{"formula": "WIrNi4", "sg": "F-43m", "xc": "DFT-PBEsol", "density of states within about 0.4 eV of the Fermi level [states/eV per atom]": 1.039}
{"formula": "Ti2SiAs3", "sg": "P-4m2", "xc": "HSE12s", "density of states within about 0.4 eV of the Fermi level [states/eV per atom]": 0.271}